Calculated properties

Within PBEsol on HSE06 geometries, substitutional Tc on the Mg site in MgO (Fm-3m) (charge +1, spin 1, about D4h symmetry, nucleus: O with 1 Tc at 2.05 Å and 5 Mg at 2.14 to 2.19 Å, 2.05 Å from the atom with the most spin, mean of 2 alike) is found to have a ¹⁷O isotropic hyperfine coupling constant of -0.08 MHz, an A_dip(¹⁷O) (A∥ = A_iso + 2A_dip) of 4.48 MHz, a ¹⁷O quadrupolar coupling constant C_Q of -2.23 MHz and a spin-up minus spin-down electron count in the atom's Voronoi cell of 0.119 electrons.

Within r²SCAN on HSE06 geometries, Li on Zn's site next to Mg on Zn's site in wurtzite ZnO (P63mc) (charge 0, spin 1/2, about Cs symmetry, nucleus: O with 3 Zn at 2.01 to 2.02 Å, with the most spin) (remark: in a test radical the isotropic part was over 25% off the all-electron value) is found to have a ¹⁷O isotropic hyperfine coupling constant of -38.3 MHz and an A_dip(¹⁷O) (A∥ = A_iso + 2A_dip) of -48.1 MHz.

C on O's site next to interstitial Na in α-quartz SiO2 (P3221) (charge 0, spin 1/2, about C1 symmetry, nucleus: O with 2 Si at 1.60 Å, 2.79 Å from the atom with the most spin) was studied in DD-PBE0 on HSE06 geometries, where its ¹⁷O isotropic hyperfine coupling constant equals -4.95 MHz, its A_dip(¹⁷O) (A∥ = A_iso + 2A_dip) equals -2.89 MHz, its ¹⁷O quadrupolar coupling constant C_Q equals -5.88 MHz and its spin-up minus spin-down electron count in the atom's Voronoi cell equals 0.016 electrons.

Ga on Al's site next to Y on Al's site in α-Al2O3 (R-3c) (charge -1, spin 1/2, about C1 symmetry, nucleus: O with 2 Al at 1.70 to 1.78 Å and 1 Y at 2.03 Å, 2.39 Å from the atom with the most spin) was studied in PBEsol on HSE06 geometries (remark: this charge is never the stable one), where its ¹⁷O isotropic hyperfine coupling constant equals -65.3 MHz, its A_dip(¹⁷O) (A∥ = A_iso + 2A_dip) equals -12.3 MHz, its ¹⁷O quadrupolar coupling constant C_Q equals -2.33 MHz and its spin-up minus spin-down electron count in the atom's Voronoi cell equals 0.091 electrons.

Within PBEsol on HSE06 geometries, Al on In's site next to Ga on In's site in bixbyite In2O3 (Ia-3) (charge +1, spin 1/2, on the In site with 6 O at a mean 2.18 Å and the In site with 6 O at a mean 2.19 Å, about C1 symmetry, nucleus: O with 1 Al at 2.05 Å, 1 Ga at 2.06 Å and 2 In at 2.30 to 2.36 Å, 2.53 Å from the atom with the most spin) is found to have a ¹⁷O isotropic hyperfine coupling constant of -9.88 MHz, an A_dip(¹⁷O) (A∥ = A_iso + 2A_dip) of -23.5 MHz, a ¹⁷O quadrupolar coupling constant C_Q of 3.98 MHz and a spin-up minus spin-down electron count in the atom's Voronoi cell of 0.150 electrons.

Within PBEsol on HSE06 geometries, an interstitial Li atom paired with substitutional Si on the Hf site in monoclinic HfO2 (P21/c) (charge 0, spin 1/2, about C1 symmetry, nucleus: O with 1 Si at 1.64 Å and 2 Hf at 2.10 to 2.18 Å, 1.64 Å from the atom with the most spin) (remark: this charge is never the stable one) is found to have a ¹⁷O isotropic hyperfine coupling constant of -38.5 MHz, an A_dip(¹⁷O) (A∥ = A_iso + 2A_dip) of -9.21 MHz, a ¹⁷O quadrupolar coupling constant C_Q of -2.59 MHz and a spin-up minus spin-down electron count in the atom's Voronoi cell of 0.055 electrons.

Within DD-PBE0 on HSE06 geometries, Al on Y's site next to Al on Y's site in cubic Y2O3 (Ia-3) (charge -1, spin 1/2, on the Y site with 6 O at a mean 2.28 Å and the Y site with 6 O at a mean 2.28 Å, about C1 symmetry, nucleus: O with 4 Y at 2.23 to 2.35 Å, 4.47 Å from the atom with the most spin) is found to have a ¹⁷O isotropic hyperfine coupling constant of -15.7 MHz, an A_dip(¹⁷O) (A∥ = A_iso + 2A_dip) of -3.68 MHz, a ¹⁷O quadrupolar coupling constant C_Q of -1.05 MHz and a spin-up minus spin-down electron count in the atom's Voronoi cell of 0.067 electrons.

Within HSE06, a La-site vacancy paired with substitutional Ge on the La site in hexagonal La2O3 (charge -1, spin 1/2, about C1 symmetry, nucleus: O with 5 La at 2.59 to 2.88 Å and 3 O at 2.66 to 2.97 Å, with the most spin) (remark: this charge is never the stable one) is found to have a ¹⁷O isotropic hyperfine coupling constant of -45.4 MHz, an A_dip(¹⁷O) (A∥ = A_iso + 2A_dip) of -123 MHz, a ¹⁷O quadrupolar coupling constant C_Q of -14.9 MHz, an electric field gradient asymmetry parameter of 0.02, a spin-up minus spin-down electron count in the atom's Voronoi cell of 0.844 electrons and a spin-up minus spin-down s occupation in the atom's PAW sphere of 0.012 electrons.

Within DD-PBE0 on HSE06 geometries, Ta on Zr's site next to interstitial O in monoclinic ZrO2 (P21/c) (charge 0, spin 1/2, about C1 symmetry, nucleus: O with 3 Zr at 2.06 to 2.12 Å, 4.4 Å from the atom with the most spin) (remark: this charge is never the stable one) is found to have a ¹⁷O isotropic hyperfine coupling constant of -5.37 MHz, an A_dip(¹⁷O) (A∥ = A_iso + 2A_dip) of -3.14 MHz, a ¹⁷O quadrupolar coupling constant C_Q of -0.79 MHz and a spin-up minus spin-down electron count in the atom's Voronoi cell of 0.018 electrons.

Substitutional Co on the Ti site in anatase TiO2 (charge -1, spin 2, about Cs symmetry, nucleus: O with 2 Ti at 1.92 to 1.93 Å and 1 Co at 1.96 Å, 1.96 Å from the atom with the most spin) was studied in r²SCAN on HSE06 geometries (remark: in a test radical the isotropic part was over 25% off the all-electron value), where its ¹⁷O isotropic hyperfine coupling constant equals -17.2 MHz and its A_dip(¹⁷O) (A∥ = A_iso + 2A_dip) equals -3.92 MHz.

Within HSE06, substitutional N on the O site paired with substitutional F on the O site in zircon (ZrSiO4) (charge -1, spin 1/2, about Cs symmetry, nucleus: O with 1 Si at 1.61 Å and 2 Zr at 2.15 to 2.18 Å, 2.15 Å from the atom with the most spin) (remark: this charge is never the stable one) is found to have a ¹⁷O isotropic hyperfine coupling constant of 6.77 MHz, an A_dip(¹⁷O) (A∥ = A_iso + 2A_dip) of -2.27 MHz, a spin-up minus spin-down electron count in the atom's Voronoi cell of 0.045 electrons, a spin-up minus spin-down s occupation in the atom's PAW sphere of -0.001 electrons and an integrated p spin density inside the atomic PAW sphere of 0.003 electrons.

Within PBEsol on HSE06 geometries, an O interstitial paired with substitutional Si on the Hf site in HfZrO4 (Pc) (polar orthorhombic phase, Hf and Zr in alternate (001) planes, charge +1, spin 1/2, about C1 symmetry, nucleus: O with 1 Si at 1.80 Å, 2 Zr at 2.12 to 2.79 Å and 1 Hf at 2.31 Å, 2.49 Å from the atom with the most spin) (remark: this charge is never the stable one) is found to have a ¹⁷O isotropic hyperfine coupling constant of -3.12 MHz, an A_dip(¹⁷O) (A∥ = A_iso + 2A_dip) of -3.77 MHz, a ¹⁷O quadrupolar coupling constant C_Q of -2.87 MHz and a spin-up minus spin-down electron count in the atom's Voronoi cell of 0.022 electrons.